Simulation summary

ordered Sr₀.₅Ca₀.₅AlGe (P-6m2) by GGA-PBEsol => magnetization M 0.00 μ_B/atom
AgScSe₂ (P3m1) by r2SCAN+rVV10 => computed E_gap 1.38 eV